Simulation summary

1. ZrPtPdIn (110) surface (F-43m, #216), 9.3 Å thin film: HSE12+SOC work function φ 4.01 eV
2. NaAg<sub>4</sub>Cl<sub>5</sub> (100) surface (I4/mmm, #139), 5.8 Å thin film: r²SCAN average nearest-neighbor distance 2.700 Å, slab thickness between the outermost nuclei 4.011 Å, minimum interatomic distance 2.670 Å
3. CsRb<sub>2</sub>Ag<sub>3</sub>BiSb (R3m, #160): PBEsol+D3(BJ) (remark: doubtful: it includes the strain energy of another functional's geometry) mixing energy relative to CsRb<sub>2</sub>Ag<sub>3</sub>Bi<sub>2</sub> and CsRb<sub>2</sub>Ag<sub>3</sub>Sb<sub>2</sub> in the R-3m structure 1.065 meV/atom
4. Ta<sub>2</sub>W<sub>2</sub>Mo (11-20) surface (R-3m, #166), 9.0 Å thin film: HSE calculated VBM–CBM gap 0.00 eV
5. Zr<sub>2</sub>Si<sub>2</sub>TeSe (P4mm, #99), In incorporated on the Si sublattice, 1 out of 8: TM DOS within ~0.4 eV of E<sub>F</sub> 0.250 states/eV per atom
6. Ti5VGa6 (Immm), neutral Ga-on-Ti antisite (site 2 of 3), 36-atom cell, from the pure elements: optPBE-vdW (remark: doubtful: it includes the strain energy of another functional's geometry) formation energy 0.90 eV
7. Sc2Pt2Ga (Immm), (100) surface, 4.2 Å film: optB88-vdW DOS within ~0.2 eV of E<sub>F</sub> 0.824 states/eV per atom
8. Fe8Pt7Sb (Fmmm), close pair: GGA-PBEsol DOS within ~0.4 eV of E<sub>F</sub> 0.779 states/eV per atom, spin polarization P close to the Fermi level -44.55 %, M<sub>tot</sub> per cell 49.33 μB, maximum local spin moment 2.886 μB, defect–defect interaction energy (negative if attractive) 0.458 eV
9. SrCaCu<sub>2</sub>As<sub>2</sub> (P-3m1, #164), Si incorporated on the As sublattice, 1 out of 8: mBEEF (remark: doubtful: it includes the strain energy of another functional's geometry) energy of substitution 1.46 eV
10. CdAt<sub>2</sub> (P-3m1, #164), nanosheet, number of layers: 1: HSE06+D3 cleavage energy 0.15 J m-2
11. YSc2Zn (P4mm): r²SCAN DOS within ~0.4 eV of E<sub>F</sub> 1.283 states/eV per atom
12. CoSb<sub>2</sub>F<sub>12</sub> (P-1, #2), nanosheet, 2L: rVV10 E<sub>vac</sub> − E<sub>CBM</sub> 7.29 eV